First-principles data

Ru2Rh (space group C2/m) was studied in DFT (r2SCAN), where its a-axis lattice constant equals 9.769 angstrom, its unit cell dimension b equals 2.707 angstrom, its unit-cell parameter c equals 6.361 angstrom, its crystallographic density D_x equals 12.40 g/cm^3, its mean distance to the closest neighbouring atom equals 2.634 angstrom and its β (conventional cell) equals 103.8 °.
KFeTe₂ (space group No. 15) (ε_biaxial = +3%, strain plane (010)) was studied in DFT-PBE, where its a-axis lattice constant equals 8.035 angstrom, its unit cell dimension b equals 12.45 angstrom and its unit-cell parameter c equals 6.110 angstrom.
Within DFT (r2SCAN), K₂TaSbO₆ (space group No. 123) is found to have an a-axis lattice constant of 3.981 angstrom and a unit-cell parameter c of 7.928 angstrom.
Within DFT-PBE, an indium substitutional on titanium (InTi) (site 1 of 2) in HfZrTi₂O₈ (space group No. 25) (1/4 substitution) is found to have an a-axis lattice constant of 3.946 angstrom, a unit cell dimension b of 3.972 angstrom, a unit-cell parameter c of 10.41 angstrom, a mean distance between the dopant and its 6 nearest neighbours of 2.173 angstrom and a ΔV/V (per-atom volumes) of 4.112 %.
Ru₄Pb₃Si (space group No. 146) was studied in DFT-PBEsol, where its a-axis lattice constant equals 7.449 angstrom and its unit-cell parameter c equals 8.611 angstrom.
A lead substitutional on indium (PbIn) in ordered Sc₀.₅In₀.₅N (space group No. 166) (-2% (0001) biaxial strain ({111} of the parent cubic lattice), 1 out of 7 replaced) was studied in DFT-PBEsol, where its a-axis lattice constant equals 3.187 angstrom, its unit-cell parameter c equals 15.97 angstrom, its mean distance between the dopant and its 6 nearest neighbours equals 2.379 angstrom and its ΔV/V (per-atom volumes) equals 1.407 %.
An antimony substitutional on tellurium (SbTe) in CdBeSeTe (space group No. 156) (1/9 substitution) was studied in DFT-PBE, where its a-axis lattice constant equals 4.150 angstrom, its unit-cell parameter c equals 6.964 angstrom, its mean distance between the dopant and its 4 nearest neighbours equals 2.562 angstrom and its ΔV/V (per-atom volumes) equals -0.283 %.
A boron substitutional on silicon (BSi) (site 5 of 11) in PbSi₁₁ (space group No. 156) (1/44 substitution) was studied in DFT-PBEsol, where its a-axis lattice constant equals 3.876 angstrom, its unit-cell parameter c equals 19.30 angstrom, its mean distance between the dopant and its 4 nearest neighbours equals 2.104 angstrom and its ΔV/V (per-atom volumes) equals -1.743 %.